DFT results

Formula, Symmetry, System, Functional, d_min(Al–first shell) [Å], Largest Al–ligand distance in the first coordination shell [Å]
Ga2AlSbAs2, Cm, -, r2SCAN, 2.459, 2.664
Sb2RuAlO6, C2/m, -, PBEsol, 1.826, 1.965
MgAlSe2I, P2/m, -, PBEsol, 2.473, 2.473
Ga2AlN3, Cc, -, PBE, 1.900, 1.908
Ga5AlAs6, Cm, -, PBE, 2.483, 2.484
CdAl2Se2Te2, C2, -, PBEsol, 2.418, 2.626
GaAl3, C2/m, -, PBE, 2.849, 2.936
Ga2Al2SnO8, C2/m, -, PBEsol, 1.865, 2.034
ScAlO3, C2/m, -, PBE, 1.810, 2.139
AlIn3N2As2, Pm, -, PBEsol, 1.881, 2.024
Cu3In2AlO6, C2/m, -, PBEsol, 1.903, 2.004
CoAl7, P2/m, -, PBEsol, 2.560, 2.952
GaAlP2, Cm, -, r2SCAN, 2.360, 2.375
LaBiAl2O6, R32, +3.38% [1-100]/[0001] shear strain, PBEsol, 1.884, 1.937
Sc2InAlN4, P2/m, -, LDA, 2.114, 2.156
Y6ScAlN8, C2/m, -, PBEsol, 2.228, 2.303
In2GaAl2Sb5, Cm, -, r2SCAN, 2.667, 2.702
InGaAl2Sb4, Pm, -, PBEsol, 2.656, 2.703
Y2Al3BN6, Cm, -, PBE, 1.853, 2.016
Ga2Al2NP3, Pm, -, PBE, 1.952, 2.302
GaAl3O6, Cm, -, PBEsol, 1.778, 2.019
Ga3AlPSb3, Cm, -, PBE, 2.416, 2.704
Al4AsSb3, Cm, -, PBEsol, 2.475, 2.697
Ga5AlN6, Cm, -, PBEsol, 1.898, 1.905
Y6InAlN8, C2/m, -, PBEsol, 2.188, 2.261
InGa2AlO6, Cm, -, PBEsol, 1.762, 1.808
In2Al5, C2/m, -, LDA, 2.720, 3.206
Sc3InAl2N6, C2, -, r2SCAN, 2.074, 2.145
YGaAl2N4, C2/m, -, r2SCAN, 1.971, 2.253
Al2Zr2O7, C2/m, -, r2SCAN, 1.721, 1.829
YGaAlN3, Cm, -, PBEsol, 1.884, 1.937